When an O atom (bonded to 2 Ga and 2 Zn; 3.48 Å from the defect) at an O vacancy (charge 0; the missing O was bonded to 2 In, 1 Ga and 1 Zn; nearest metals In at 1.9 Å, Zn at 2.0 Å, Ga at 2.0 Å, In at 2.1 Å and Zn at 3.3 Å) in amorphous InGaZnO4 is calculated with HSE06 on r2SCAN geometries (remark: such values missed their lab check; a learned potential made the glass; the sign means little, as η is near 1), the nuclear quadrupole coupling constant C_Q of ¹⁷O is -3.71 MHz.